[RPBE on rescaled rev-vdW-DF2 geometries] single substitutional C impurity in the surface plane of Rh(100), C displaced from the lattice site after relaxation (remark: the same calculation in rev-vdW-DF2 missed its lab check on pure metals): substitution energy of C for Rh (C referenced to gas-phase CH4 minus 2 H2, Rh to solid Rh) = 1.79 eV, segregation energy relative to the equivalent site 3.7 Å below the surface (negative if this site is favored) = -1.83 eV
[LAK] yuanjiangite (SnAu) (remark: not checked against measurements): spin-summed Fermi surface area = 27.3 Å⁻², ⟨v_F⟩ = 12.7 ×10⁵ m/s, electronic density of states at the Fermi energy, N(E_F) = 0.320 states/(eV atom)
[r2SCAN ΔSCF on r2SCAN+rVV10 geometries] β-Si3N4(0001) (6.0 NH2/nm², 6.0 NH/nm²), C atom (in C5H13O2Si; bonded to 3 H and O; 2.1 Å above the adsorbate-free surface's top heavy atom) of the adsorbed product of the step N-H* + Si(nPr)(OMe)3 → N-Si(nPr)(OMe)2* + MeOH, surface concentration Γ = 0.67 nm⁻² (remark: not checked against measurements; the product may have lower forms): core-level C 1s binding-energy shift (relative to C bonded to 3 H and O in gaseous Si(nPr)(OMe)3) = -1.66 eV, initial-state part of the C 1s shift (relative to C bonded to 3 H and O in gaseous Si(nPr)(OMe)3) = -0.59 eV, final-state (screening) part of the C 1s shift (relative to C bonded to 3 H and O in gaseous Si(nPr)(OMe)3) = -1.07 eV
[HSE06-D3(BJ)//r2SCAN+rVV10] Si(100)-(2×1):Cl with one Cl per dimer atom, aniline adsorbed, 1.18 nm² periodic slab model (remark: not checked against measurements): E_ads of the molecule (negative = bound) = -0.41 eV
[r2SCAN+rVV10] C2H2 adsorbed on amorphous HfO2 with 6.7 OH per nm², coverage 0.84 per nm², intact (remark: one small patch, and a learned potential made the glass): change in vacuum level on adsorption = -0.08 eV
[PBE0-D3(BJ)//ωB97X-D3(BJ)] gas-phase dissociation SiEtF2 → SiEtF + F (remark: not checked against measurements): BDE(0 K) = 5.23 eV
[detailed balance with unit sticking on optB88-vdW//rev-vdW-DF2] CHCCHCCHCHO(ads) on Ru(0001) (remark: the same calculation in rev-vdW-DF2 missed its lab check on binding energies): log10(k_d/s⁻¹) for desorption at 200 °C = -42.6, log10(k_d/s⁻¹) for desorption at 300 °C = -31.5, log10(k_d/s⁻¹) for desorption at 400 °C = -23.6
[transition-state theory on rev-vdW-DF2//r2SCAN+rVV10] amorphous Si2N2O (1.7 NH2/nm², 3.4 OH/nm², 3.4 NH/nm²), reaction Ru(tmm)(CO)3 → Ru(tmm)(CO)2* + CO (Ru(tmm)(CO)3 = tricarbonyl(trimethylenemethane)ruthenium), at a gas pressure of 10 Pa, in a 1.18 nm² simulation cell (remark: this method missed its lab check on sticking probabilities; its edge-sharing tetrahedra may be unusually reactive; one patch of a glass that a learned potential made; the slab has a lower form; with estimated vibrations): Arrhenius activation energy of the reaction from the adsorbed state at 250 °C = 1.65 eV, log10 of the first-order rate constant for reaction of the adsorbed species, in s⁻¹, at 250 °C = -2.5, log10 of the back-reaction rate constant in s⁻¹ at 250 °C = 9.4, log10 of the reactive sticking coefficient at 250 °C = -14.7